Simulation summary

GGA-PBE predicts that Mn3Pt2 [I4/mmm] has a maximum atomic magnetic moment μ_max of 3.61 μB, a μ_0M_s of 0.00 T, a magnitude of the spin polarisation of the Fermi-level density of states of 0.0 % and an E(lowest non-FM order) − E(FM) of -279 meV per magnetic atom.

r²SCAN predicts that Ba2PuNbO6 [C2/m] has a maximum atomic magnetic moment μ_max of 4.26 μB, a μ_0M_s of 0.37 T and an E(lowest non-FM order) − E(FM) of 1 meV per magnetic atom.